Calculated properties

## TaNbV2Se10 (space group Cm)
PBE+D3(BJ) results
remark: doubtful: the cell and its end members may not have kept one structure
enthalpy of mixing ΔH_mix from the Pm end members TaVSe5 and NbVSe5: -0.154 meV/atom